Computed values

compound	space group	system	functional	remark	result
ZrSnS₃Se	P3m1, trigonal	Sb_Sn (site 1 of 2), 1/6 substitution	mTASK	doubtful	net spin magnetisation per cell 0.125 Bohr magnetons; largest on-site spin moment 0.024 Bohr magnetons
HfZr₂S₄Se₂	P3̄m1, trigonal	Br_Se, 1/8 substitution	r²SCAN+D3(BJ)	doubtful	net spin magnetisation per cell 0.162 Bohr magnetons; largest on-site spin moment 0.024 Bohr magnetons
CsO₃Br	R3m, rhombohedral	Se_Br, 1/9 substitution	TM	-	net spin magnetisation per cell 1 Bohr magnetons; largest on-site spin moment 0.188 Bohr magnetons
wolframite-type MgMoO₄	-	Hf_Mg, 1/4 substitution	DFT (PBEsol)	-	net spin magnetisation per cell 1.999 Bohr magnetons; largest on-site spin moment 0.445 Bohr magnetons
rhombohedral LaNiO₃	-	Rh_Ni, x_Rh = 12.5%	HSE06 hybrid DFT	doubtful	net spin magnetisation per cell 7 Bohr magnetons; largest on-site spin moment 1.502 Bohr magnetons
In₅GaP₅Sb	Pmm2, orthorhombic	V_In⁰ (site 5 of 5), supercell of 24 atoms	r2SCAN meta-GGA	doubtful: the moment doesn't fit the electron count, so bands are partly filled on this k-mesh	net spin magnetisation per cell 1.221 Bohr magnetons; largest on-site spin moment 0.377 Bohr magnetons
BaS₃ (barium sulfide)	P2₁2₁2, orthorhombic	La_Ba (10-fold site), 1/8 substitution	r2SCAN meta-GGA	doubtful	net spin magnetisation per cell 0.997 Bohr magnetons
Mg2ScTaO6	R3	neutral Sc vacancy, 40-atom cell	DFT-LDA	-	net spin magnetisation per cell 2.999 Bohr magnetons; largest on-site spin moment 0.557 Bohr magnetons
Ba₂V₂O₇ (barium vanadium oxide)	C2/m, monoclinic	Y_Ba, x_Y = 25%	r2SCAN meta-GGA	-	net spin magnetisation per cell 1 Bohr magnetons; largest on-site spin moment 0.229 Bohr magnetons
beta-Ga2O3	C2/m	Ni substituting for Ga (6-fold site), 25% Ni	HSE06 hybrid DFT	-	net spin magnetisation per cell 1 Bohr magnetons; largest on-site spin moment 0.858 Bohr magnetons
ZrS₃ (zirconium sulfide)	P2₁/m, monoclinic	Fe_S (site 1 of 3), x_Fe = 2.78%	rVV10	-	net spin magnetisation per cell 2 Bohr magnetons; largest on-site spin moment 2.135 Bohr magnetons
Ga₂AlBP₄	P3m1, trigonal	V_Ga⁰ (site 1 of 2), supercell of 32 atoms	DFT-LDA	doubtful	net spin magnetisation per cell 1.044 Bohr magnetons